{"compound": "LaY2Ag3", "space_group": "P4/mmm", "method": "PBEsol", "density of states within about 0.4 eV of the Fermi level [states/eV per atom]": 0.896}
{"compound": "Ti4WC4N", "space_group": "R-3m, No. 166", "system": "neutral N on the C site (N_C) (next to 3 Ti and 3 W), 40 atoms per supercell", "method": "r2SCAN", "density of states within about 0.4 eV of the Fermi level [states/eV per atom]": 0.269}
{"compound": "NbNi2Te2Se", "space_group": "P-1", "system": "neutral Se-on-Nb antisite, 36-atom cell", "method": "rVV10", "density of states within about 0.4 eV of the Fermi level [states/eV per atom]": 0.687}
{"compound": "Au5Ag", "space_group": "P4/mmm, No. 123", "system": "neutral C interstitial defect (C_i), 24 atoms per supercell", "method": "r2SCAN", "density of states within about 0.4 eV of the Fermi level [states/eV per atom]": 0.302}